Simulation summary

MoCp2Cl2 adsorbed on Mo(110) precovered with 11.4 H per nm², periodic surface cell of 1.75 square nanometres
functional: r²SCAN+rVV10//rev-vdW-DF2
remark: the same calculation in rev-vdW-DF2 missed its lab check on clean surfaces; an adsorbed state may be short-lived; it may split as it lands; it binds differently on the clean surface
change in adsorption energy from the clean surface (positive if weaker): 1.08 eV

zinc impurity at a Σ13 (431)/[-111] symmetric tilt grain boundary in face-centered cubic copper, substitutional solute on the Cu site, 3.07 atoms nm⁻²
functional: LAK + Landauer transport
remark: the same calculation in r2SCAN missed its lab check on pure metals' clean boundaries; may not be converged
specific resistance added to the clean boundary's: -0.011 fΩ m²
specific resistance: 0.136 fΩ m²
mean electron reflection probability: 13.5 %
Landauer conductance per area: 0.9983 ×10¹⁵ S/m²

amorphous ternary oxide containing indium and zinc in a mole ratio of 2 to 1, O atom (bonded to 2 In and 1 Zn; 3.84 Å from the defect) at interstitial H (charge +1; as a hydroxyl; nearest metals In at 2.6 Å, In at 2.7 Å, In at 3.0 Å, In at 3.1 Å and In at 3.1 Å)
functional: LAK on r²SCAN geometries
remark: such values missed their lab check; a learned potential made the glass; includes a lasting rearrangement of the glass
quadrupole coupling C_Q of ¹⁷O: -2.29 MHz

hydroxylated α-cristobalite SiO₂(101) (single silanols, 4.9 OH/nm²), band of the O-H stretch of hydrogen-bonded OH bonded to Si (the lower in wavenumber of 2 such; one mode per cell) at the reacting site after the step O-HfCl3* + glycol → O-HfCl2(OCH2CH2OH)* + HCl (earlier: HfCl4 binds at O-H and loses Cl as HCl), slab model with a cell area of 1.6 nm²
functional: r²SCAN+rVV10
remark: the product may have lower forms
mean length of the stretching bonds: 0.988 Å
Cartesian force constant between the bond's two atoms (along the bond): 37.0 eV/Å²
hydrogen-bond length from H to O: 1.66 Å

orthorhombic lead zirconium oxide, Be-for-Zr substitution
functional: HSE06
distance from the Be atom to its nearest neighbour, O (charge 0): 1.56 Å
displacement of the Be atom from the lattice site (charge 0): 1.08 Å
distance from the Be atom to its nearest neighbour, O (charge -2): 1.58 Å
displacement of the Be atom from the lattice site (charge -2): 1.04 Å

ferroelectric Pca2_1 Hf₀.₅Zr₀.₅O₂(001) film sandwiched between Ti-terminated TiN(111) electrodes under short-circuit conditions, t = 8 cation planes, cation-ordered alloy, rock-salt TiN strained to lattice-match the film, sharp single-domain model, P measured from the cubic fluorite phase, 1/2 O vacancies per outermost cation at the top interface, P directed toward the top interface
functional: r²SCAN+rVV10
remark: not checked against measurements; the film became distorted at an interface; the reference film became distorted at an interface
shift of the top interface's electron barrier from the stoichiometric interface's: 0.07 eV

interstitial H near the interface of SiO2 on the polar faces of Al0.25Ga0.75N, 1.5 Å into the amorphous SiO2 from interface 1, the metal face, (0001), of Al0.25Ga0.75N against SiO2, bonded to 1 N at charge +1, bonded to 1 Al at charge -1, Fermi level at the VBM of Al0.25Ga0.75N, against H2 molecules
functional: HSE06
remark: one site in one model; the H stays a proton, with its electrons on the stack's own atoms; not checked against measurements
formation energy (charge 0): 1.57 eV

amorphous In-Ga-Zn oxide (In:Ga:Zn = 1:1:2), Zn atom (bonded to 4 O at 1.91 to 2.13 Å), defect-free, quenched sample 8
functional: r²SCAN with semicore states
remark: such values missed their lab check; a learned potential made the glass
quadrupole coupling C_Q of ⁶⁷Zn: 25.4 MHz

CH₃CH₂CH₃(a) → CH₃CH₂CH₂(a) + H(a) on Ti₅Si₃(0001)-Si/Ti
functional: r²SCAN+rVV10//rev-vdW-DF2
remark: not checked against measurements; run without spin, with rev-vdW-DF2's change with spin added; the program warned about an electronic state
reaction energy (each species adsorbed separately): -1.99 eV

SiH₃N(CH₃)₂ on the Si-terminated TiSi₂(111) slab (Strukturbericht C54, initial Cl adatom density 10.3 per nm²), periodic surface cell of 1.36 square nanometres
functional: optB88-vdW//rev-vdW-DF2
remark: the same calculation in rev-vdW-DF2 missed its lab check on clean surfaces; the surface itself rearranges; the layer rearranges into a lower form than its reference; it may split as it lands; an adsorbed state may be short-lived; the layer has a lower arrangement that the search missed; may include a further rebuilding of the surface; it binds differently on the clean surface
change in adsorption energy from the clean surface (positive if weaker): 0.34 eV

galena (lead sulphide) in Fm-3m, cubic, Sb-for-Pb substitution, atoms exchanged with reservoirs of the pure elements
functional: rev-vdW-DF2 with HSE06 band edges
remark: not checked against measurements
formation energy with Fermi level in mid gap: 0.96 eV
most stable charge with Fermi level in mid gap: 1 e

MoTe₂ (2H polytype, P63/mmc) containing 2.6×10²⁰ Ta atoms per cm³ on 2% of its Mo lattice sites, layered bulk, neutral dopants in a periodic supercell, undoped r2SCAN+rVV10 lattice parameters, without SOC
functional: TASK on r²SCAN+rVV10 geometries
remark: the same calculation in HSE06 missed its lab check; the sampled k-points may miss some valleys
rise of the absorption edge: 0.018 eV
optical effective mass of the holes: 1.18 m_e
unscreened plasma energy: 0.550 eV

wurtzite ZnO in P63mc, Tc on Zn's site, charge +3, spin 1, about C3v symmetry, nucleus: O with 3 Zn at 1.97 Å and 1 Tc at 2.11 Å, 2.11 Å from the atom with the most spin
functional: HSE06
net p spin on the atom (in its PAW sphere): -0.004 electrons

MgO in Fm-3m, Sc on Mg's site next to a vacancy of Mg, in its lowest form at each charge
functional: HSEsol
remark: not checked against measurements
relaxation volume (charge 0): 4.5 Å³

amorphous In-Ga-Zn oxide (In:Ga:Zn = 3:2:1), Ga atom (bonded to 4 O and 1 H; to 4 O without the defect; 1.92 Å from the defect) at interstitial H (charge -1; as H on metal; nearest metals Ga at 1.7 Å, Ga at 1.9 Å, Ga at 2.8 Å, Ga at 2.9 Å and In at 3.3 Å)
functional: HSE06 on r²SCAN geometries
remark: such values missed their lab check; a learned potential made the glass; usually not the lowest form at this charge
quadrupole coupling C_Q of ⁷¹Ga: 16.5 MHz

monoclinic HfO2 in P21/c, W on Hf's site next to a vacancy of O, on the O site with 3 Hf neighbours at a mean 2.08 Å, net spin 2 μB at charge +2 and 1 μB at charge +1, in a metastable form at charge +2 and +1
functional: HISS
remark: from an extrapolated curve; such barriers missed their lab check, and real ones can be far lower
classical capture barrier from the configuration-coordinate curves (electron capture at charge +2): 0.48 eV

C-type yttrium(III) oxide, Si-for-Y substitution next to an Y vacancy defect, charge -1, spin 1/2, on the Y site with 6 O at a mean 2.28 Å and the Y site with 6 O at a mean 2.28 Å, about C1 symmetry, nucleus: O with 4 Y at 2.21 to 2.33 Å, 2.78 Å from the atom with the most spin
functional: PBEsol on HSE06 geometries
remark: this charge is never the stable one
isotropic ¹⁷O hyperfine coupling a: -9.27 MHz
axial ¹⁷O hyperfine coupling b (A∥ = a + 2b): -11.3 MHz
quadrupole coupling eQVzz/h of ¹⁷O: 0.94 MHz
net spin on the atom (in its Voronoi cell): 0.070 electrons

acid hydrolysis of the Si–Br bond in Si(SiH₃)₃–Br (a cluster model of halogen-etched silicon) by H₃O⁺ in aqueous solution, 1 explicit waters beyond the reactants, c(etchant) = 1 mol/L, associative
functional: DLPNO-CCSD(T)/CBS//B3LYP-D4 plus ωB97M-V/SMD solvation
remark: this method missed its lab check; no saddle was found, so a constrained structure stands in for it; with so few waters the separated reactants lie too high, so the etchant seems too reactive
Gibbs energy of the first transition state relative to the separated reactants (Si-O forms, 25 °C): 83.7 kJ/mol
Gibbs energy of the second transition state relative to the separated reactants (Si-Br breaks, 25 °C): 124.4 kJ/mol

SiH3(NMe2) adsorbed on InP(100)-(2×2), ending in P dimers with one H each, intact molecule, surface coverage 0.72 nm^-2
functional: r²SCAN+rVV10
remark: not checked against measurements
adsorption energy (negative if bound): -0.51 eV

germanium (Ge), substitutional P next to substitutional P, spin-polarized, total moment 1 μB at charge state +1 and 0 μB at charge state 0
functional: DD-r²SCAN + one-dimensional multiphonon theory with HSE06 coupling
remark: the pair isn't bound at some charges; other routes probably dominate; depends on where the coupling is taken; such values missed their lab check badly, and real capture can be far faster
direct multiphonon capture cross-section at 300 K (hole capture at charge 0): 1.7e-21 cm²

Os in P63/mmc, dissolved Sb
functional: RPBE on r²SCAN geometries
remark: the same calculation in r2SCAN missed its lab check on differences between solutes
equilibrium activation energy of diffusion by vacancies, from its most stable site: 5.38 eV

a-SiC:H (42 at.% H, Si₄₀C₄₄H₆₀), reaction Si-CH3 + H2S → Si-SH + CH4 of one molecule with one Si-CH3 bond, at one 1.87 Å bond picked for a low transition state, with the attacked Si bonded to 1 H and 3 C, and the leaving C to 3 H and 1 Si at angles of 107°, 112° and 114° to the bond, at the transition state
functional: r²SCAN+rVV10
remark: the glass is a bond-switching model
Bader charge of the attacked Si: 2.58 e
Bader charge of the leaving C: -0.22 e
Bader charge of the molecule's S: -0.54 e
Bader charge of the transferred H: 0.02 e

uncovered (111) face of palladium, O atom (in C5MoO5; bonded to C; O-C 1.14 Å) of reacted Mo(CO)6 (split into C5MoO5 (on Pd) and CO (on Pd)), 0.95 nm⁻² coverage
functional: r²SCAN+rVV10
remark: other products may be lower
height above the adsorbate-free surface's top heavy atom: 5.2 Å

a-Ta₂O₅ between two TiN(001) contacts (5.2 extra O/nm²), Ta atom (bonded to 6 O at 1.87 to 2.18 Å; bonded to the added O; 3.2 Å into the amorphous Ta2O5 from the electrode's outer plane) at interstitial O (1.8 Å into the amorphous Ta2O5 from the electrode's outer plane) in a stack
functional: r2SCAN
remark: one small model of the interface; includes a wider rearrangement of the stack
Bader charge of Ta (ground state): 3.03 e
gain of electrons on the atom with a core hole (in the bands within about 1 eV of the Fermi level): 0.37